DFT results

formula  system  functional  remark  energy of the segregated solute minus that of the solute on a substitutional site in bulk Mo [eV]
Mo (bcc) sigma-5 (310)[001] symmetric tilt boundary containing Mn  most stable interstitial site, one solute atom per 0.78 nm²  r2SCAN meta-GGA  this method missed its lab check  0.83